{"formula": "TaNb2W2", "sg": "No. 63", "case": "isolated Yb solute atom", "xc": "r2SCAN meta-GGA", "heat of solution of Yb [eV]": 2.15, "heat of solution of Yb at saturation [eV]": 2.15, "change of volume by one atom of Yb [Å³]": 7.0}
{"formula": "α-Ta5Si3", "sg": "I4/mcm", "case": "dilute Yb solute", "xc": "r2SCAN meta-GGA", "heat of solution of Yb [eV]": 0.53, "heat of solution of Yb at saturation [eV]": 1.62, "change of volume by one atom of Yb [Å³]": 6.8}